{"compound": "Li₂ZrWO₆ (lithium zirconium tungsten oxide)", "space_group": "No. 146", "system": "(01-12)-oriented surface", "method": "r2SCAN", "remark": "may be polar", "E_surf [J/m^2]": 1.42}
{"compound": "intermetallic Mn₆CoOs", "space_group": "No. 65", "system": "(1 3 1)-oriented surface", "method": "r2SCAN", "E_surf [J/m^2]": 2.26}
{"compound": "HoRh₃Ge₇ (holmium rhodium germanide)", "space_group": "No. 167", "system": "(0001)-oriented surface", "method": "r2SCAN+rVV10", "E_surf [J/m^2]": 1.47}
{"compound": "Rb₄Hf₃S₁₄ (rubidium hafnium sulfide)", "space_group": "No. 15", "system": "(1 1 -1)-oriented surface", "method": "r2SCAN+rVV10", "E_surf [J/m^2]": 0.24}
{"compound": "pyrochlore Lu2V2O7", "space_group": "Fd-3m", "system": "(331) surface", "method": "r2SCAN", "E_surf [J/m^2]": 1.11}
{"compound": "HgZn₂Se₃ (mercury zinc selenide)", "space_group": "No. 44", "system": "(1 3 0)-oriented surface", "method": "r2SCAN+rVV10", "E_surf [J/m^2]": 0.53}
{"compound": "wurtzite magnesium selenide", "system": "(10-10)-oriented surface", "method": "r2SCAN+rVV10", "E_surf [J/m^2]": 0.59}
{"compound": "intermetallic Pr₄SnBi₂", "space_group": "No. 122", "system": "(2 1 1)-oriented surface", "method": "r2SCAN+rVV10", "E_surf [J/m^2]": 1.03}
{"compound": "hexagonal barium titanium trisulfide", "space_group": "No. 194", "system": "(11-20)-oriented surface", "method": "r2SCAN+rVV10", "E_surf [J/m^2]": 0.56}
{"compound": "Tl₂MnSnSe₄ (thallium manganese tin selenide)", "space_group": "No. 121", "system": "(1 1 0)-oriented surface", "method": "r2SCAN", "remark": "may be polar", "E_surf [J/m^2]": 0.45}
{"compound": "ordered Cd₀.₂Zn₀.₈Te", "space_group": "No. 156", "system": "(10-11)-oriented surface", "method": "r2SCAN+rVV10", "remark": "may be polar", "E_surf [J/m^2]": 0.46}
{"compound": "Hf₄GaN₂ (hafnium gallium nitride)", "space_group": "No. 194", "system": "(10-13)-oriented surface", "method": "r2SCAN", "E_surf [J/m^2]": 2.02}